Simulation summary

## Co₃Ni [I4/mmm, tetragonal]
EAM (force field) results
elastic stiffness coefficient c44: 105.5 GPa
Poisson's ratio (Hill): 0.333
polycrystalline longitudinal sound velocity: 5.493 km s⁻¹
polycrystalline transverse sound velocity: 2.749 km s⁻¹
θ_D^el: 411.5 K

## Cs3Ag3As2 [R-3m]
HSE06 results
elastic stiffness coefficient c44: 8.25 GPa
Poisson's ratio (Hill): 0.331
polycrystalline longitudinal sound velocity: 2.288 km s⁻¹
polycrystalline transverse sound velocity: 1.151 km s⁻¹
θ_D^el: 118.6 K

## Ir2RhCo3 [P3m1]
MACE-MPA-0 (machine-learned potential) results
elastic stiffness coefficient c44: 97.86 GPa
Poisson's ratio (Hill): 0.293
polycrystalline longitudinal sound velocity: 5.566 km s⁻¹
polycrystalline transverse sound velocity: 3.011 km s⁻¹
θ_D^el: 425.6 K

## AgHg₂GaSe₄ [I-42m, tetragonal]
PET-OMat-S (machine-learned potential) results
elastic stiffness coefficient c44: 22.34 GPa
Poisson's ratio (Hill): 0.344
polycrystalline longitudinal sound velocity: 3.161 km s⁻¹
polycrystalline transverse sound velocity: 1.542 km s⁻¹
θ_D^el: 169.3 K